DFT results

Crystal  Symmetry  System  Theory  Remark  Result  experimental value
Mg6NiO8  Fm-3m  -  HSE06  -  conduction-band effective mass 0.92 mₑ  -
Zr₄AuGaN₂ (112̄0) surface  P6̄m2  4.9 Å thick film  HSE06  -  N(E) within ~0.2 eV of E_F 0.467 states/eV per atom  -
VIrCoGa  F4̄3m  neutral Ga vacancy defect, 32 atoms/cell  r²SCAN  -  N(E) within ~0.4 eV of E_F 0.444 states/eV per atom; spin polarization around the Fermi energy 69.21 %; total magnetic moment per cell 13.04 μB; highest spin magnetic moment among all atomic sites 1.554 μB  -
Sc6As2S  C2/m  (110) surface, 3.5 Å film  r²SCAN  -  N(E) within ~0.2 eV of E_F 1.252 states/eV per atom  -
disodium sulfite  P3̄  N substitutional on O, on 1 of 18 sublattice sites  HISS  doubtful  calculated widest band gap in the vicinity of the Fermi level 3.360 eV  -
MgZn₃SeSTe₂  C2  -  SevenNet-l3i5 (machine-learned potential)  -  K_0 50 GPa  -
TiVMo₂N₄ (112̄0) surface  P3m1  5.6 Å thick film  AM05  -  calculated band gap 0.0 eV  -
CuInS2  Pna21  (010) surface, 7.7 Å film  r2SCAN+D3(BJ)  -  γ_surf 0.7 J/m^2  -
HfTi₂N₃  P1̄  neutral N vacancy defect (site 2 of 4), 24-site supercell, all Δμ = 0 relative to the elemental phases  PBEsol  -  formation energy E_f 2.9 eV  -
gamma-dimagnesium silicate  -  Sb substitutional on Mg, on 1 of 16 sublattice sites  PBEsol  -  calculated widest band gap in the vicinity of the Fermi level 1.817 eV; calculated energy separation between the highest filled and lowest empty states 0.593 eV  undoped Mg2SiO4 (forsterite, Pnma): band gap 8.7 eV (300 K, normal-incidence specular reflectance)
Cs₂TeCl₄I₂  I4/mmm  -  HSE06  -  cell parameter a 8.097 Å; c-axis length 10.82 Å  -
Cs₃CdH₅  I4/mcm  Cu substitutional on Cd, on 1 of 4 sublattice sites  r²SCAN  -  total magnetic moment per cell 1 μB; highest spin magnetic moment among all atomic sites 0.371 μB  -